Calculated properties

formula	symmetry	system	functional	remark	result
AuCu	#187	neutral point defect Au_Cu, 36-atom host supercell	DFT (PBE)	doubtful	density of states within about 0.4 eV of the Fermi level 0.308 states/eV per atom
Sb2SSeTe	#2	point defect Br_S, 1-in-6 replacement	DFT (PBEsol)	-	computed gap between filled and empty levels 0.000 eV